First-principles data

Task: estimate the HSE06 result for a Fe substitutional in Si (in its lowest form at each charge) (remark: the spin is unsure; a charge isn't stable at this strain).
Answer: ε(+1/0) − E_VBM at +2% (001) biaxial strain, lowest-energy orientation -0.114 eV

Task: estimate the CCSD(T)//PBE0-D3(BJ) result for the gas-phase reaction AlBr3(SMe2) → AlBr3 + Me2S.
Answer: DH_298 (bond dissociation enthalpy) 120.1 kJ/mol

Task: estimate the GGA-PBEsol result for wurtzite GaN with Zn on 16.7% of the cation sites and Ta on 8.33% of the cation sites (stress-free, one quasi-random Ga36Zn8Ta4N48 cell) (remark: not checked against measurements).
Answer: piezoelectrically stiffened longitudinal sound velocity along the c axis 7.10 km/s

Task: estimate the harmonic transition-state theory on RPBE//rev-vdW-DF2 result for surface decomposition of SiBrCl3* to SiCl3* + Br* on the Si termination of NbSi2(10-12) (remark: the reactant is unbound in this method, so this means little).
Answer: base-10 logarithm of the forward reaction rate constant in s⁻¹ at 200 °C 5.9, base-10 logarithm of the forward reaction rate constant in s⁻¹ at 300 °C 7.1 and base-10 logarithm of the forward reaction rate constant in s⁻¹ at 400 °C 7.9

Task: estimate the CCSD(T)//ωB97X-D3(BJ) result for gaseous GaHEt2 (name: diethylhydridogallium) (remark: not checked against measurements; the ion is at best metastable).
Answer: electron affinity (adiabatic) 0.06 eV and anion VDE 0.76 eV

Q: What does ωB97M-V without VV10//ωB97X-D3(BJ) give for gaseous TiF2(NMe2) (name: (dimethylamido)difluorotitanium)?
A: The dipole moment is 2.84 D.

Task: estimate the a mean-field microkinetic model on optB88-vdW//rev-vdW-DF2 (worse than guessing on published processes) result for NiSi2 thermal ALD (substrate: Si-terminated NiSi2(111), first pulse: Ni(tmeda)Cl2, second pulse: Si3H8) (doses: 10 Pa for 2 s then 100 Pa for 10 s, with 5 s purges, tmeda: tetramethylethylenediamine) (remark: this model missed its lab check; growth from the precursor alone may be false; the model has no sink for the precursor's carbon, so any that stays limits growth; no sign that the precursor is stable; some by-products' volatility is assumed; saturation is unsure, as dense layers rebuild the surface; a dose's limit may be the assumed depth at some temperatures).
Answer: maximum deposition temperature within the ALD window, scanned from 50 to 400 °C 400 °C

Task: estimate the r2SCAN+rVV10//rev-vdW-DF2 result for *Pt(CH2CHCH2) → *Pt(CH2CHCH) + *H over Pt(111) (remark: the same calculation in rev-vdW-DF2 missed its lab check; the barrier may be too low, as DFT didn't follow the whole path).
Answer: intrinsic activation energy of the surface step, from the adsorbed reactant 0.65 eV

Q: What does LDA on r2SCAN+rVV10 geometries give for W(Zr) substitutional point defect at the 180° domain wall with (010) wall plane in FE orthorhombic Pca2_1 ZrO2 (with the tetragonal pattern reversed and the polar layers in register, which is locally Pbca, charge +2, defect at (0, 0, 0) of the non-polar parent's cell, one defect per 54 Å² of wall, wall moving with oxygen crossing the cation plane) (remark: not checked against measurements)?
A: The activation energy for motion of an equal area of pristine domain wall is 0.690 eV.

Q: What does r2SCAN+rVV10 give for rhodium (100) surface, bare before adsorption, with 3.5 × 10¹⁴ O atoms/cm² adsorbed (1.15 nm² cell) (remark: its electronic state is in doubt; this method missed its lab check on level shifts)?
A: The φ is 5.52 eV and the shift in work function (ΔΦ) caused by the surface modification is 0.32 eV.

Task: estimate the optB88-vdW//rev-vdW-DF2 result for WO2I adsorbed on Si-terminated t-WSi2(112) (remark: the same calculation in rev-vdW-DF2 missed its lab check).
Answer: E_ads (negative if bound) -4.96 eV and E_form using solid W and HI, H2O and H2 gases as references -3.51 eV

Task: estimate the PBEsol + Boltzmann transport with a constant mean free path result for ThCr2Si2-type SrCo2Si2 [I4/mmm, No. 139] (r2SCAN structure) (remark: the same calculation in r2SCAN missed its lab check; the mean Hall coefficient's sign depends on the scattering that is assumed).
Answer: 295 K ordinary Hall coeff. (low field, B along a, − for electrons, + for holes) 2.69 ×10⁻¹⁰ m³/C, weak-field ordinary Hall constant at 295 K for a c-axis field (positive if hole-like) -6.82 ×10⁻¹⁰ m³/C and orientation-averaged normal Hall coefficient at 295 K (low field, negative for n-type conduction) -0.481 ×10⁻¹⁰ m³/C